First-principles data

Crystal; Symmetry; Theory; Result
AlIn3N2SbP; Cm, No. 8; PBEsol; E_form 0.0 eV/atom
ScK2SbTe3S; Pm, No. 6; PBEsol; computed direct band gap 1.425 eV
Cd3SeTe2; Imm2, No. 44; HISS; computed direct band gap 1.712 eV
BiNa3S4; I-43m, No. 217; PBEsol; linear birefringence (e-ray index minus o-ray index) 0.000